According to r2SCAN+SOC, the (111) surface of Sr2Ca6Ir in Fm-3m (6.5 Å film) has a calculated E_gap of 0.00 eV. According to hybrid DFT (HSE06), the (010) surface of TaIr5 in Cmmm (17.4 Å film) has a calculated E_gap of 0.00 eV. At the hybrid DFT (HSE06) level, the (110) face of IrCo2Ga in F-43m (thickness t = 6.2 Å) shows a calculated E_gap of 0.00 eV. According to DFT (r2SCAN), HfFe4Ge2 in P42/mnm has a calculated E_gap of 0.00 eV. At the HSE06@PBE level, the (11-20) face of lithium sulphide in P63/mmc (thickness t = 5.8 Å) shows a calculated E_gap of 3.95 eV. According to PBEsol+DMFT, Hf4Co2CuRh in P4/mmm has a calculated E_gap of 0.00 eV. According to vdW-DF-C09, the (100) face of CrRh8 in I4/mmm (thickness t = 8.0 Å) has a calculated E_gap of 0.00 eV. According to DFT-PBEsol, Ti3InN in R-3m has a calculated E_gap of 0.00 eV. At the mBJ level, LaYBiSc3O9 in Cm shows a calculated E_gap of 4.00 eV. At the hybrid DFT (HSE06) level, the (11-20) surface of IrCo in P-6m2 (7.9 Å film) shows a calculated E_gap of 0.00 eV. At the hybrid DFT (HSE06) level, the (100) face of V2TaNb2C5 in C2/m (thickness t = 13.3 Å) shows a calculated E_gap of 0.00 eV. At the hybrid DFT (HSE06) level, the (100) face of EuCrO4 in I41/amd (thickness t = 3.6 Å) shows a calculated E_gap of 0.31 eV. At the hybrid DFT (HSE06) level, a (11-20)-oriented slab of TiTaZnC (thickness ≈ 9 Å, indices referred to the ordered cell) shows a calculated E_gap of 0.00 eV. According to DFT-PBEsol, PdPb2 in I4/mcm has a calculated E_gap of 0.00 eV. Measurements on PdPb2 (I4/mcm) find a band gap of 0 eV (C16, a metal, no gap). At the r2SCAN+SOC level, the (110) surface of Ca5Ag in P4/mmm (10.6 Å film) shows a calculated E_gap of 0.00 eV. According to hybrid DFT (HSE06), the (110) face of ScZrRuIr in F-43m (thickness t = 6.8 Å) has a calculated E_gap of 0.00 eV.